Calculated properties

r2SCAN predicts that the (011) facet of HfFe2Si2 (space group Pbcm) has an E_surf of 1.85 J/m^2.

r2SCAN gives the (0001) facet of Co5Ni (space group P-62m) an E_surf of 2.27 J/m^2.

r2SCAN gives the (311) facet of thiospinel zinc thiochromite an E_surf of 1.01 J/m^2.

r2SCAN predicts that the (21-30) surface of Co2Rh (space group P63/mmc) has an E_surf of 2.45 J/m^2.

r2SCAN gives the (-111) facet of CsK4BaMg8Ga8(NO)F48·2H2O (space group P1) (remark: may be polar) an E_surf of 0.62 J/m^2.

r2SCAN gives the (13-3) facet of ZnIn2As2Te (space group Cc) an E_surf of 0.51 J/m^2.

PBEsol gives the (11-21) facet of Zr3O (space group P6222) an E_surf of 1.97 J/m^2.

PBEsol predicts that the (11-23) facet of La2Rh3Ge (space group R-3m) has an E_surf of 1.37 J/m^2.

r2SCAN predicts that the (111) surface of Ti2MnC2H (space group P4/nmm) has an E_surf of 1.61 J/m^2.

r2SCAN+rVV10 gives the (101) facet of Bi2B6O9 (space group C2) (remark: may be polar) an E_surf of 0.81 J/m^2.

r2SCAN+rVV10 predicts that the (110) facet of Ag2TeS3 (space group Cc) has an E_surf of 0.44 J/m^2.

r2SCAN+U gives the (01-11) facet of Mn3Ti2TcO9 (space group P3c1) an E_surf of 1.45 J/m^2.